Calculated properties

1. Ba5SiBi2 [Pnma]: r2SCAN+rVV10 splitting of the top two valence bands 0.00 eV